Simulation summary

* IrBi2 [Pnnm]: r2SCAN+rVV10 signed spin polarisation of the current (majority +, minority −) 0.00 %, rms electron velocity at the Fermi level 6.50 10⁵ m/s, lowest Drude plasma frequency in any crystal direction 3.39 eV, resistivity–mean free path product 21.1 10⁻¹⁶ Ω m², resistivity × electron MFP, best axis 16.5 10⁻¹⁶ Ω m², resistivity times electron mean free path along the axis where the product is largest 28.1 10⁻¹⁶ Ω m²
* PdPb2 [I4/mcm]: r2SCAN+rVV10 E_form -0.23 eV per atom
* rhombohedral elemental bismuth: r2SCAN+rVV10 net magnetic moment μ 0.00 μB/atom
* SrBiMn2O6 [I4mm]: r²SCAN E_form -2.15 eV per atom
* MgIn2O4 [Imma]: r²SCAN r2SCAN electronic dielectric constant 3.97
* orthorhombic Sr2Y2O5 (strontium yttrium oxide) [#55]: r²SCAN E_form -3.37 eV per atom
* chalcopyrite copper aluminium ditelluride: an optimally tuned hybrid (PBE-based) tuned short-range exact-exchange mixing parameter 25.6 %, spread of the WF selected for tuning 5.09 Å²
* monoclinic Ba8In8O19 (barium indium oxide) [#8]: Boltzmann equation in r2SCAN proportion of κ_L due to wave-like phonon tunnelling at 300 K (Boltzmann equation, r2SCAN) 25.76 %, lattice thermal conductivity anisotropy ratio κ_max/κ_min at 300 K (BTE, r2SCAN) 1.28, lowest directional κ_L at 300 K (r2SCAN, phonon BTE) 1.69 W m⁻¹ K⁻¹, mean relative phonon linewidth at 300 K (BTE, r2SCAN) 4.06 %, isotropic average of the lattice thermal conductivity at 300 K at the r2SCAN level 1.9 W m⁻¹ K⁻¹